DFT results

| compound | case | theory | remark | segregation energy from its most stable site in bulk CuAl2 (negative if bound) (mean per solute atom) [eV] |
|---|---|---|---|---|
| S at the asymmetric 31° grain boundary (-5 -3 4)/(-3 2 1) in θ-CuAl2 | lowest arrangement found, 3.63 solute atoms per nm² | RPBE | not checked against measurements; the solute changed the boundary's structure; a lower structure may exist | -1.02 |